Q: What does DFT (PBE) give for TiNbAl6 in P4/mmm?
A: The volume per atom is 16.0 A^3/atom.

Q: What does r2SCAN+rVV10 give for Pb$_{2}$Si$_{6}$C$_{7}$Ge in P3m1?
A: The near-Fermi-level density of states (DOS, window half-width ≈ 0.4 eV) is 0.124 states/eV per atom.

Q: What does DFT (r2SCAN) give for ordered Sn$_{0.125}$Ge$_{0.125}$Si$_{0.75}$ in R3m?
A: The volume per atom is 22.0 A^3/atom.

Task: estimate the DFT (PBEsol) result for Ga$_{2}$AlN$_{3}$ in Imm2.
Answer: CBM effective mass 0.21 m_0

Task: estimate the SevenNet-l3i5 (machine-learned potential) result for ScBiFe2O6 in R3 (remark: without LO-TO splitting).
Answer: maximum zone-center phonon frequency (no LO-TO splitting) 624 cm⁻¹

Task: estimate the DFT (PBE) result for Cd2AsCl in P3m1.
Answer: unit-cell edge length a 4.513 angstrom, cell parameter along the c axis 7.102 angstrom, density ρ 4.442 g/cc and mean NN distance 2.650 angstrom

Task: estimate the GW (G0W0 from PBE) result for AlGa2InO6 in P-3m1, no. 164 (ε_biax = +1% in the (0001) plane).
Answer: calculated direct gap E$_{g}$,dir 3.772 eV

Q: What does DFT (PBEsol) give for InScO3 in P63/mmc (+1.5% biaxial strain in the (0001) plane, other dimensions held) (remark: doubtful)?
A: The harmonic mean of the directional hole effective masses is 0.646 m_0.

Q: What does RPBE give for B2 NiMn?
A: The total magnetic moment per atom is 0.00 Bohr magnetons per atom.

Q: What does DFT (PBEsol) give for Sc2InN3 in C2/m (+0.75% uniaxial strain along [001])?
A: The volume per atom is 11.7 A^3/atom.

Task: estimate the DFT (PBE) result for GeSi3C3Sn in P3m1 (+2.4% biaxial strain in the (11-20) plane, other dimensions held).
Answer: near-Fermi-level density of states (DOS, window half-width ≈ 0.2 eV) 0.153 states/eV per atom and mean in-plane stress (negative in compression) 7.357 GPa

Q: What does DFT (PBE) give for MgZn$_{5}$O$_{6}$ in R3 (-1% isotropic strain within the (0001) plane)?
A: The CBM effective mass is 0.20 m_0.